RbTlCu₂Br₄ (I222)
functional: r2SCAN with spin–orbit coupling
valence-band spin splitting: 0.00 meV
CB spin splitting: 280 meV
coefficient α of the linear-in-k spin splitting in the conduction band: 1.3 eV Å

Pa₂ScB₆C₃ (P6/mmm)
functional: DFT-r2SCAN
volume-specific absorption cross-section σ_abs/V of a small sphere in H₂O (400–700 nm): 16 μm²/μm³
volume-specific absorption cross-section σ_abs/V of a small sphere in H₂O (700–1350 nm): 7.7 μm²/μm³

CsRb₂K₂ReO₆ (C2/m)
functional: DFT-r2SCAN
energy separation between the two highest valence bands: 0.00 eV

YbICl₂ (C2/m)
functional: r2SCAN+rVV10
volume per atom: 33.0 Å³ per atom